{"compound": "one CO molecule on free-standing monolayer h-BN with a 16-atom hole (four rings, fused as in pyrene) whose 10 rim atoms each carry one H", "system": "the relaxed defect's two sides differ, and one is called the upper, in its physisorption well on the upper side", "method": "r²SCAN+rVV10", "O-C bond length in the molecule [Å]": 1.135, "maximum displacement magnitude u_max among sheet atoms [Å]": 0.53, "total m_spin [Bohr magnetons]": 0.00}